Computed values

a-HfO$_2$ slab with 6.7 surface OH per nm², reaction [C5H7O2]* + HfCp(NMe2)3 → NMe2* + [C5H7O2]Hf(C5H5)(NMe2)2* (HfCp(NMe2)3 = (cyclopentadienyl)tris(dimethylamido)hafnium) at a full inhibitor layer of acetylacetone (enol) (bound by Hacac + OH* → C5H7O2* + H2O; 3.3 per nm²), 1.19 nm² cell / ωB97M-V//r²SCAN+rVV10 (remark: not checked against measurements; a higher saddle may lie on the way; from a constrained structure, not a true saddle; one patch of a glass that a learned potential made) / energy of the transition state with respect to the separated reactants 1.21 eV / reaction barrier from the adsorbed state 2.09 eV
CHC(C)C* → CCC* + CH* on Ru(10$\bar{1}$5) / harmonic transition-state theory on rev-vdW-DF2 (remark: this method missed its lab check on barriers) / decadic logarithm of the forward rate coefficient in s⁻¹ at 200 °C 7.1 / decadic logarithm of the forward rate coefficient in s⁻¹ at 300 °C 8.2 / decadic logarithm of the forward rate coefficient in s⁻¹ at 400 °C 9.0 / log10 of the reverse rate coefficient in s⁻¹ per surface site at 300 °C, for unit coverages of the reacting species 0.1
bare α-Al$_2$O$_3$ (0001) substrate, Si atom (bonded to 3 H and N; one of 2 alike) of intact adsorbed trisilylamine, coverage 0.73 per nm² / PBEsol ΔSCF on r²SCAN+rVV10 geometries (remark: its lab check passed, but had no case like this; at best metastable, as a reacted form is lower) / BE(Si 2p3/2) relative to E$_{vac}$ of the surface prior to adsorption (single-line experimental calibration) 106.25 eV
amorphous 10:1:1 indium-gallium-zinc oxide, nearest metal to an H on metal at an O vacancy holding one H (charge -1; with two electrons trapped on metals) / HSE06 on r²SCAN geometries (remark: such values missed their lab check, which had only other elements; a learned potential made the glass; most sites may ionize in a larger cell; some sites include a lasting rearrangement of the glass; most sites are probably less stable than at charge +1) / mean absolute ¹¹⁵In NQCC (C_Q) for 7 sites occupied by In 217 MHz / ¹¹⁵In quadrupole coupling e²qQ/h (C_Q), smallest magnitude among 7 sites occupied by In 122 MHz / highest absolute value of C_Q(¹¹⁵In) across 7 sites occupied by indium 320 MHz / 1σ scatter of absolute ¹¹⁵In C_Q values over 7 sites occupied by In 78 MHz
bare (100)-oriented Si$_{0.5}$Ge$_{0.5}$ surface reconstructed into a p(2×2) pattern of tilted dimers, reaction Si2H6 → SiH2(SiH3)* + H*, 1.22 nm² cell / r²SCAN+rVV10 (remark: one random arrangement of the alloy) / length of the Si-Ge bond created by the reaction, measured in the product 2.39 Å / length of the H-Si bond created by the reaction, measured in the product 1.50 Å
a-SiO$_2$ with 4.1 surface OH sites per nm², band of the Si-O stretch of OH bonded to Si (mixed with the bend of OH bonded to Si; motion of the slab's own bonds; one mode per cell) at the reacting site after the step O-H* + SiH2I2 → O-SiH2I* + HI, 1.5 nm² cell / GGA-PBEsol (remark: such values missed their lab check in r2SCAN+rVV10; one small patch, and a learned potential made the glass; the product may have lower forms) / ν̃_harm 896 cm^-1
non-polar orthorhombic (Pbcn) HfO2 with Bi on 12.5% of the cation sites and compensating vacancies on 3.12% of the O sites, stress-free, one quasi-random Hf28Bi4O62 cell / r²SCAN+rVV10 / volume per cation 36.97 Å3
aqueous cleavage of the Ge-H bond of GeH(GeH3)2-H (a cluster model of germanium) by F⁻ with NH4⁺, 3 further explicit waters, etchant at 1 mol/L, its parts already together, direct path with no adduct / ωB97M-V/SMD//B3LYP-D4 (remark: this method missed its lab check) / relative Gibbs energy of the pre-reactive complex (25 °C, separated reactants as zero) 26.6 kJ mol⁻¹ / transition-state Gibbs energy with respect to the separated reactants at 25 °C (Ge-F bond forming, Ge-H bond breaking, hydrogen transfer) 149.2 kJ mol⁻¹ / relative Gibbs energy of the post-reaction complex (25 °C, separated reactants as zero) 44.4 kJ mol⁻¹
gas-phase dissociative electron attachment e⁻ + Ta(NtBu)Br3 → Ta(NtBu)Br2⁻ + Br / PBE0-D3(BJ)//ωB97X-D3(BJ) (remark: not checked against measurements; a ground state's spin is unsure) / 0 K thermochemical limit for the reaction 2.85 eV
CoSn-type InNi / r²SCAN (remark: not checked against measurements) / a-axis ρ₀λ figure of merit in the constant-mean-free-path approximation 32.8 ×10⁻¹⁶ Ω m² / ρ₀λ product along c (constant mean free path approximation) 6.08 ×10⁻¹⁶ Ω m² / product of bulk resistivity and electron mean free path, averaged over current directions, with constant mean free path 13.3 ×10⁻¹⁶ Ω m²
β-Si3N4 (space group P63/m), interstitial Ta, charge +1, spin 1, about S6 symmetry, nucleus: N with 3 Si at 1.73 to 1.74 Å, 3.29 Å from the atom with the most spin, mean of 6 alike / PBEsol on HSE06 geometries / ¹⁴N isotropic hyperfine coupling constant 2.01 MHz / axial part b of the ¹⁴N hyperfine interaction (A∥ = a$_{iso}$ + 2b) 0.49 MHz / e²Qq/h (¹⁴N) -2.14 MHz / integrated spin magnetization in the atom's Voronoi volume 0.031 electrons
structurally distorted (100)-oriented cubic TaN with a bare surface, C atom (bonded to 3 H and O) of intact adsorbed MeOH, coverage 0.65 per nm² / RPBE ΔSCF on r²SCAN+rVV10 geometries (remark: not checked against measurements; the thin slab distorts; the surface is metastable, as it has a lower form; the slab is probably too thin, so it may be 0.4 eV off) / core-level C 1s binding-energy shift (relative to C bonded to 3 H and O in gaseous MeOH, after adding the adsorbate-free surface's work function) -1.67 eV